Q: What does PBEsol give for the band of the bend of GeH bonded to three Si (2 modes per cell) at the reacting site after the step H2O(g) → OH* + H* (at the two atoms of one dimer (bare Si and bare Ge)) on pristine Si(001)(2×1) (in-plane cell area of 2.4 nm²) (remark: not checked against measurements; the product may have lower forms; rough, from few k-points)?
A: The infrared intensity per cell, sum of the two in-plane polarizations is 800 km/mol.

Q: What does r²SCAN+rVV10 give for the band of the symmetric C-H stretch of CH3 bonded to C (one mode per cell) at the reacting site after the step O-H* + SiMe3(OEt) → O-SiMe2(OEt)* + CH4 on low-cristobalite SiO2(101) (single-silanol coverage: 4.9 nm⁻²) (in-plane cell area of 1.6 nm²) (remark: not checked against measurements; the product may have lower forms)?
A: The integrated IR absorption intensity per cell, polarised along the surface normal is 0.5 km/mol.

Q: What does rev-vdW-DF2 give for the band of the Ga-O stretch of OH bonded to Ga (the lower in wavenumber of 2 such; one mode per cell) at the reacting site before the step O-H* + SiMe3(NMe2) → O-SiMe3* + HNMe2 on amorphous InGaZnO4 surface model (OH coverage = 6.9 nm⁻²) (in-plane cell area of 1.2 nm²) (remark: not checked against measurements; one small patch, and a learned potential made the glass)?
A: The integrated IR absorption intensity per cell, polarised along the surface normal is 9.1 km/mol.